Calculations on wurtzite AlN with Mg and Hf substituting for 12.5% and 12.5% of all cations, respectively, and occupying entire [0001] cation columns (fully relaxed Al36Mg6Hf6N48 supercell) with r²SCAN+rVV10 yield an average effective coordination number of N of 3.9 and a mean bond distance of N to its bonded neighbours of 1.926 Å.
With r²SCAN+rVV10, we obtain for wurtzite AlN with Mg on 8.33% of the cation sites and Zr on 8.33% of the cation sites (stress-free, one quasi-random Al40Mg4Zr4N48 cell) an average effective coordination number of N of 3.9 and a mean bond distance of N to its bonded neighbours of 1.915 Å.
Calculations on wurtzite AlN co-doped with Zn (8.33% of cation sites) and Hf (8.33% of cation sites) ((0001) film, εxx = εyy = -3%, single SQS cell (Al40Zn4Hf4N48)) with r²SCAN+rVV10 yield an average effective coordination number of N of 3.9 and a mean bond distance of N to its bonded neighbours of 1.884 Å.
With r²SCAN+rVV10, we obtain for wurtzite GaN co-doped with Mg (8.33% of cation sites) and Zr (8.33% of cation sites) ((0001) film, εxx = εyy = +2%, single SQS cell (Ga40Mg4Zr4N48)) an average effective coordination number of N of 3.9 and a mean bond distance of N to its bonded neighbours of 1.984 Å.
With r²SCAN+rVV10, we obtain for P42/nmc tetragonal ZrO2:(Ta,N), Ta on 6.25% of cation sites, N on 3.12% of anion sites (unstressed, disorder represented by a single Zr30Ta2O62N2 quasirandom cell) an average effective coordination number of N of 2.8 and a mean bond distance of N to its bonded neighbours of 2.053 Å.
Calculations on wurtzite AlN with Ca on 4.17% of the cation sites and Ge on 4.17% of the cation sites (stress-free, one quasi-random Al44Ca2Ge2N48 cell) with r²SCAN+rVV10 yield an average effective coordination number of N of 3.9 and a mean bond distance of N to its bonded neighbours of 1.894 Å.
Calculations on zinc-blende-type AlN alloyed with Zn and Ta at cation fractions of 8.33% and 4.17%, respectively (unstressed, disorder represented by a single Al42Zn4Ta2N48 quasirandom cell) with r²SCAN+rVV10 yield an average effective coordination number of N of 3.9 and a mean bond distance of N to its bonded neighbours of 1.900 Å.
Calculations on zinc-blende-type AlN alloyed with Ca and Hf at cation fractions of 8.33% and 8.33%, respectively (unstressed, disorder represented by a single Al40Ca4Hf4N48 quasirandom cell) with r²SCAN+rVV10 yield an average effective coordination number of N of 3.7 and a mean bond distance of N to its bonded neighbours of 1.918 Å.
Calculations on zinc-blende-type GaN alloyed with Zn and Ta at cation fractions of 33.3% and 16.7%, respectively (unstressed, disorder represented by a single Ga24Zn16Ta8N48 quasirandom cell) with r²SCAN+rVV10 yield an average effective coordination number of N of 3.8 and a mean bond distance of N to its bonded neighbours of 1.970 Å.
Calculations on zinc and tungsten co-doped AlN, hexagonal BN-like polymorph with planarity enforced, 25% and 8.33% of cation sites respectively (unstressed, disorder represented by a single Al32Zn12W4N48 quasirandom cell) with r²SCAN+rVV10 (remark: an electronic state is unsure) yield an average effective coordination number of N of 4.2 and a mean bond distance of N to its bonded neighbours of 1.961 Å.
With r²SCAN+rVV10, we obtain for a zb-Al0.75Sc0.25N supercell with Zn substituted at 18.8% of the cation positions and 6.25% of the N positions emptied to compensate (unstressed, disorder represented by a single Al27Sc12Zn9N45 quasirandom cell) an average effective coordination number of N of 3.8 and a mean bond distance of N to its bonded neighbours of 1.939 Å.
Calculations on AlN in the NaCl (B1) structure containing 4.17% calcium and 4.17% titanium on the metal sites (unstressed, disorder represented by a single Al44Ca2Ti2N48 quasirandom cell) with r²SCAN+rVV10 yield an average effective coordination number of N of 5.9 and a mean bond distance of N to its bonded neighbours of 2.035 Å.